DFT results

SrPbHgO$_{2}$ICl (space group Cm)
functional: HISS+SOC
theoretical band gap E$_{g}$: 3.40 eV